Simulation summary

rev-vdW-DF2 predicts that the surface reaction AlH2(CH3)_ads → AlH2_ads + CH3_ads on Al3Ti(110), Al termination (remark: this method puts whole depositions too far uphill) has a ΔE_rxn (species adsorbed separately) of 0.55 eV.

HSE06 on r2SCAN geometries gives an O atom (bonded to 2 In, 1 Ga and 1 Zn at 1.90 to 2.20 Å) in a-InGaZnO (In:Ga:Zn = 3:2:1) (quenched, defect-free, sample ID 2) (remark: such values missed their lab check; a learned potential made the glass) an oxygen-17 quadrupolar coupling C_Q of 1.60 MHz.

rev-vdW-DF2//r2SCAN+rVV10 predicts that the reaction O-H* + HfCp2Me2 → O-Hf(C5H5)Me2* + CpH (HfCp2Me2 = bis(cyclopentadienyl)dimethylhafnium) on β-Si3N4(0001) with 6.0 OH and 6.0 NH per nm² (1.50 nm² cell) (remark: r2SCAN+rVV10 missed its lab check on barriers; the slab has a lower form) has an activation barrier from the adsorbed state of 1.65 eV and a ΔE‡ relative to the separated reactants of 1.07 eV.

harmonic transition-state theory on r2SCAN+rVV10//rev-vdW-DF2 predicts that the reaction Al(Me-amd)I2* → Al(Me-amd)I* + I* on Al-terminated θ-CuAl2(001) (Me-amd: N,N'-dimethylacetamidinate) (remark: the same calculation in rev-vdW-DF2 missed its lab check on barriers) has a log10(kf/s⁻¹) at 200 °C of 10.6, a log10(kf/s⁻¹) at 300 °C of 10.9, a log10(kf/s⁻¹) at 400 °C of 11.2, a log10 of the backward rate constant in site⁻¹ s⁻¹ at 300 °C and unit coverages of 10.9 and a log10 of the reactive sticking coefficient at 300 °C of 0.0.

r2SCAN+rVV10 gives an antiparallel bilayer of HfS2 with its upper layer shifted 5/12 of the cell's long diagonal from AbC CbA stacking (sites lettered from the bottom, anions in capitals, AbC AcB is at 1/3) (remark: not checked against measurements) an E_tot − E_tot(AbC AcB stacking) of 6.63 meV per unit cell, an interlayer spacing d (between the facing atomic planes) of 3.141 Å and a potential step ΔV (upper minus lower vacuum) of 23.1 mV.

PBEsol on rescaled r2SCAN geometries gives a substrate-free layer, 1.79 nm thick, parallel to the (100) plane of Cu (Fm-3m, cubic) (number of atomic layers N = 10) (remark: not checked against measurements) a formation energy per atom relative to the parent bulk crystal at 0 K of 0.141 eV atom⁻¹ and an excess energy per unit nominal surface area at 0 K of 1.78 J/m^2.

r2SCAN+rVV10 predicts that polar orthorhombic (Pca21) Hf0.5Zr0.5O2 ((111) film at +1% biaxial strain, one quasi-random Hf16Zr16O64 cell) (remark: not checked against measurements) has a mean static dielectric constant at fixed strain of 23.9, a κ along the surface normal of the film (static, fixed strain) of 23.2, an ε∞ (mean) of 4.90, an εaa(0) at fixed strain, a being the long axis of 20.6, a static relative permittivity εr along the b axis at constant strain of 26.0 and a polar-axis (c) static dielectric constant, strain-clamped of 25.0.

harmonic transition-state theory on rev-vdW-DF2 predicts that dissociation of adsorbed SiHF2 into SiHF* and F* on Si-terminated NiSi2(111) (remark: this method missed its lab check on barriers) has a log10(kf/s⁻¹) at 200 °C of 2.7, a log10(kf/s⁻¹) at 300 °C of 4.4, a log10(kf/s⁻¹) at 400 °C of 5.5 and a log10 of the backward rate constant in site⁻¹ s⁻¹ at 300 °C and unit coverages of 5.5.

r2SCAN-D4//PBE0-D3(BJ) gives the gas-phase reaction Zr(NMe2)3(OiPr) → Zr(NMe2)3(OH) + propene (remark: not checked against measurements) a ΔH‡ (298 K), one step of 247.0 kJ mol⁻¹.

HSE predicts that Rh_W point defect in suspended monolayer 2H-WSe2 (remark: a hybrid suits the metal reservoir poorly; a lower bound, as the guest's own compounds aren't counted; not checked against measurements) has a formation energy at q = 0 under tungsten-rich conditions with face-centered cubic rhodium as the Rh source of 2.69 eV and a formation energy at q = 0 under selenium-rich conditions with face-centered cubic rhodium as the Rh source of 0.74 eV.

HSE gives nitrogen vacancy near the Al2O3/GaN(0001) interface (6.1 Å deep in GaN from interface 2, the N-polar (000-1) face of GaN in contact with Al2O3, 4-fold Ga coordinated) (remark: one site in one model; this method missed its lab check) a Fermi-contact term A_iso for Ga-69, atom of highest spin density, q = 0 of 847.1 MHz.

HSE predicts that NaAlGe (P4/nmm, tetragonal) (after r2SCAN structural relaxation) has an a-axis ρ₀λ figure of merit in the constant-mean-free-path approximation of 77.0 ×10⁻¹⁶ Ω m², a ρ₀λ product along c (constant mean free path approximation) of 911 ×10⁻¹⁶ Ω m² and a resistivity times electron mean free path (same λ for all states, from the directional mean of the conductivity) of 111 ×10⁻¹⁶ Ω m².

B2GP-PLYP-D3(BJ)//ωB97X-D3(BJ) gives the gas-phase ion-pair formation e⁻ + BEtCl2 → BEtCl⁺ + Cl⁻ + e⁻ (remark: not checked against measurements) a 0 K thermochemical limit for the reaction of 8.18 eV.

PW6B95-D3(BJ)//ωB97X-D3(BJ) predicts that the gas-phase oxidative-addition pathway from Ni(CO)3 + HI to NiHI(CO)3 (remark: the same calculation in ωB97M-V missed its lab check on activation energies; one step's saddle wasn't found in DFT) has a singlet TS enthalpy at 298 K with respect to the isolated reactants (step 2 of 2) of 10.6 kJ mol⁻¹.

r2SCAN-D4//ωB97X-D3(BJ) gives the gas-phase reaction HfCp2Cl2 + SiF(OH)(OSiH3)2 → Hf(OSiF(OSiH3)2)CpCl2 + CpH (second reactant: a molecular model of a silanol beside a fluoride; surface modeled: silica) (remark: not checked against measurements) an enthalpy of the singlet transition state relative to the separated reactants at 298 K of 24.2 kJ mol⁻¹.

LAK gives hexagonal VSi2 (after r2SCAN structural relaxation) a mean Fermi velocity vF of 2.98 ×10⁵ m/s.